Calculated properties

1. Ge on Si's site with added H near the interface of nitrided SiO2 on the polar faces of 4H-SiC, 3.2 Å deep on the 4H-SiC side of interface 1, nitrided SiO2/Si-face 4H-SiC(0001): HISS (remark: one site in one model; not checked against measurements) passivation reaction energy referenced to H2 molecules, with the Fermi level at midgap of 4H-SiC (negative = exothermic) 1.68 eV
2. N dangling bond (backed by two Si) with added H near the interface of Si3N4 on the polar faces of GaN, a-Si3N4/GaN(000-1) N-face, interface 2, 1.8 Å into the a-Si3N4: DFT-HSE06 (remark: one site in one model; a lower structure may be missing; not checked against measurements) passivation energy ΔE_pass w.r.t. molecular H2 at EF − E_VBM = Eg/2 in GaN (< 0 if exothermic) -2.30 eV
3. Ga vacancy with added H near the interface of Al2O3 on GaN(0001), interface 1 (Al2O3 on Ga-polar GaN(0001)), 0.8 Å into the GaN: HISS (remark: one site in one model; not checked against measurements) passivation energy ΔE_pass w.r.t. molecular H2 at EF − E_VBM = Eg/2 in GaN (< 0 if exothermic) -2.71 eV